DFT results

When Pb at the Ga position (Pb_{Ga}) in Hf₆RuGa₂ (space group P-62m, #189) (site fraction 1/6) is calculated with PET-OMAD-S (machine-learned potential), the energy of substitution is 0.8 eV.
When the (11-20) surface of UPt (space group R-3m) (4.3 Å film) is calculated with PBEsol, the surface energy σ is 2.0 J/m².
We ran HSEsol on the (11-20) surface of AuSn₂Sb (space group R3m, #160) (t_film = 6.2 Å) and found that its workfunction is 4.4 eV.
We ran PBEsol on LiRuO₂ (space group Pnnm, #58) and found that its average volume per atom is 9 Å^3/atom.